First-principles data

HSE06-D3(BJ)//r²SCAN+rVV10 predicts that the etch step CHF3(g) → CF2 (near the surface, with no covalent bond to it) + F (on 1 Al) + H (on 1 N) (CHF3 breaking its C-F bond) on bare AlN(10-10) (0.93 nm² cell) (remark: not checked against measurements) has an energy of adsorption before reaction (negative = favourable) of -0.68 eV and a reaction energy ΔEr (product relative to isolated reactants) of -1.18 eV.

transition-state theory with Eckart tunneling on ωB97M-V//ωB97X-D3(BJ) predicts that the gas-phase reaction Mo(cyclo[CH2CHCHCHCHCHCH])(CO)2 + C6H5OH → MoH(cyclo[CH2CHCHCHCHCHCH])(OC6H5)(CO)2 (second reactant: a molecular model of a phenolic hydroxyl; surface modeled: an oxidised carbon mask, or a resist) (remark: not checked against measurements) has a log₁₀[k∞(100 °C)/(cm³ molec⁻¹ s⁻¹)] of -16.7, a log₁₀[k∞(200 °C)/(cm³ molec⁻¹ s⁻¹)] of -16.6, a log₁₀[k∞(300 °C)/(cm³ molec⁻¹ s⁻¹)] of -16.5 and a log₁₀[k∞(400 °C)/(cm³ molec⁻¹ s⁻¹)] of -16.4.

r²SCAN+rVV10 gives a regular As-As bond near the interface of Al2O3 on As-terminated In0.5Ga0.5As(001) (1.2 Å into the In0.5Ga0.5As from interface 1, the upper As-terminated (001) face of In0.5Ga0.5As against Al2O3, total charge 0, reaction: among the atoms of As-As + H2, a step that breaks As-As and H-H and forms As-H and As-H) (remark: one path at one site in one model; not checked against measurements) a reaction energy ΔEr (EFS − EIS) of 0.34 eV.

HSE06 gives V_O near the m-HfO2(001)/a-SiO2 interface (interface 2, 3.5 Å deep in monoclinic HfO2, 3 bonds to Hf) (remark: one site in one model) an integrated spin density in charge state +1 of 1 μ_B, a shortest Hf–Hf internuclear distance across the vacancy with defect charge q = +1 of 3.22 Å and a largest Hirshfeld-projected spin on any one atom, an Hf atom, charge state +1 of 0.29 μ_B.